DFT results

Q: What does r2SCAN give for Sc₂CS [#156]?
A: The calculated lowest direct bandgap is 1.590 eV.

Task: estimate the HSE06 result for delafossite YCuO2 [R-3m] (at 1.5 GPa).
Answer: calculated lowest direct bandgap 4.050 eV

Q: What does HSE06@PBE give for KLaSiS₄ [#11] (-1.5% axial strain in the [100] direction)?
A: The calculated lowest direct bandgap is 3.891 eV.

Task: estimate the HSE06 result for NaLaTi₂O₆ (sodium lanthanum titanate) [#123].
Answer: calculated lowest direct bandgap 3.618 eV